Calculated properties

Q: What does DFT-PBEsol give for Sr₃ZrSn₂O₉ in #65 (-2% equibiaxial strain in (010))?
A: The longest distance from Sr to its first shell of neighbours is 2.982 Å and the strain normal to the (010) plane is 1.465 %.

Task: estimate the DFT-PBE result for strontium dicarbide-II (-1% strain applied along the [001] axis).
Answer: longest distance from Sr to its first shell of neighbours 3.003 Å and mean transverse strain 0.384 %

Task: estimate the DFT (LDA) result for SrPbTiSnO₆ in #25 (+3% equibiaxial strain in (001)).
Answer: longest distance from Sr to its first shell of neighbours 2.960 Å and strain normal to the (001) plane -2.273 %

Q: What does DFT (r2SCAN) give for SrLuCuS₃ in #63 (-1.5% equibiaxial strain in (001))?
A: The longest distance from Sr to its first shell of neighbours is 3.054 Å and the strain normal to the (001) plane is 0.760 %.

Q: What does DFT-PBE give for SrAl₂HfO₆ in #44 (-1.6% equibiaxial strain in (001))?
A: The longest distance from Sr to its first shell of neighbours is 2.501 Å and the strain normal to the (001) plane is 0.894 %.

Task: estimate the DFT-PBEsol result for SrInGe in #62.
Answer: longest distance from Sr to its first shell of neighbours 3.778 Å

Task: estimate the DFT (r2SCAN) result for SrCu2O3 in Cmmm (at 4.5 GPa).
Answer: longest distance from Sr to its first shell of neighbours 2.584 Å and change in volume -4.508 %

Task: estimate the DFT-PBEsol result for SrTaP₂Cl in #46 (+3.6% equibiaxial strain in (001)).
Answer: longest distance from Sr to its first shell of neighbours 3.661 Å and strain normal to the (001) plane -5.003 %

Q: What does DFT-PBE give for SrAg₂Hg in #63 (+3.6% strain applied along the [001] axis)?
A: The longest distance from Sr to its first shell of neighbours is 4.238 Å and the mean transverse strain is -1.326 %.

Q: What does DFT (r2SCAN) give for BaSrZr2O6 in Imm2 (at 4 GPa)?
A: The longest distance from Sr to its first shell of neighbours is 2.647 Å and the change in volume is -2.362 %.

Task: estimate the DFT (r2SCAN) result for brownmillerite Sr2In2O5 in Ima2.
Answer: longest distance from Sr to its first shell of neighbours 2.813 Å

Task: estimate the DFT-PBEsol result for strontium stannate in #74.
Answer: longest distance from Sr to its first shell of neighbours 2.590 Å

Q: What does DFT-PBE give for SrHgPBr in Pmm2 (-2% uniaxial strain along [001])?
A: The longest distance from Sr to its first shell of neighbours is 3.217 Å.

Q: What does DFT-PBE give for SrPbZr₂O₆ in #25?
A: The longest distance from Sr to its first shell of neighbours is 2.850 Å.

Q: What does DFT-PBE give for STO in #38 (-2% equibiaxial strain in (010))?
A: The longest distance from Sr to its first shell of neighbours is 2.845 Å and the strain normal to the (010) plane is 1.121 %.

Q: What does DFT (r2SCAN) give for SrZn₂N₂ in #10 (-0.8% strain applied along the [100] axis)?
A: The longest distance from Sr to its first shell of neighbours is 3.412 Å and the mean transverse strain is 0.229 %.